Simulation summary

| Compound | System | Method | Remark | Shortest bond length Al-Ni [Å] | Longest bond length Al-Ni [Å] | Shortest bond length Al-Al [Å] | Longest bond length Al-Al [Å] | Bond length Al-B (to the adsorbate) [Å] |
|---|---|---|---|---|---|---|---|---|
| clean NiAl(110) | surface Al atom (bonded to 6 Ni and 4 Al, and to B of the adsorbate; level with the adsorbate-free surface's top heavy atom; one of 2 alike) beside reacted B2H6 (split into B2H5 (on Al and Ni) and H (on Ni)), adsorbate coverage of 1.08 per nm² | r²SCAN+rVV10 | other products may be lower | 2.42 | 2.57 | 2.85 | 2.95 | 2.29 |